DFT results

Crystal; Symmetry; System; Functional; Remark; Surface formation energy [J m⁻²]
(111) monoclinic Al9Fe2 surface; P2_1/c, #14; -; r2SCAN; -; 1.3
(11-2) monoclinic BiCdP surface; C2, #5; -; r²SCAN+rVV10; -; 0.5
Cs2RbYBr6; Fm-3m; (110) surface; r²SCAN+rVV10; -; 0.2
(112) tetragonal Sr4Sb2O surface; I4/mmm, #139; -; r²SCAN+rVV10; perhaps lowered by a distortion; 0.5
CuAu-ordered Ga2SbAs; P-4m2; (100) surface; r2SCAN; -; 0.6
(110) cubic Os2TaMg surface; Fm-3m, #225; -; r2SCAN; -; 2.6
(310) aluminate sodalite Al6Ca4O12S surface; -; -; r2SCAN; may be polar; 1.6
(21-30) trigonal MnLiRb2H6 surface; P-3m1, #164; -; r2SCAN; -; 0.3
AgPF6; Fm-3m; (111) surface; r2SCAN; -; 0.1
V8Ga; I4/mmm; (301) surface; r2SCAN; -; 2.4
La2InGe2; P4/mbm; (221) surface; r2SCAN; -; 0.9
Tl4SeI2; Pbam; (001) surface; r²SCAN+rVV10; -; 0.3
(20-21) hexagonal TlAu5 surface; P6/mmm, #191; -; r2SCAN; -; 0.7
(100) tetragonal In4GeS3 surface; I4/mmm, #139; -; r2SCAN; -; 0.3
(211) tetragonal CoMn2B2 surface; P4/mbm, #127; -; r2SCAN; -; 2.8
(103) orthorhombic NiLaLi surface; Pnma, #62; no spin; r2SCAN; -; 0.8